DFT results

a single Mo adatom at an A step (with a square microfacet) of Ti(0001) | PBEsol (remark: the adatom is metastable, as it's lower once it enters or rearranges the surface) | distance to the nearest Ti atom (at the step's foot): 2.42 Å | magnitude of its Hirshfeld spin moment (at the step's foot): 0.00 μB